DFT results

NbSi (Fm-3m)
functional: DFT (LDA)
remark: doubtful: it includes the strain energy of another functional's geometry
energy difference ΔE with respect to the Cmcm phase: 362.6 meV/atom

wolframite-type MoMgO<sub>4</sub>
functional: r²SCAN+rVV10
energy difference ΔE with respect to the Cmcm phase: -23.22 meV/atom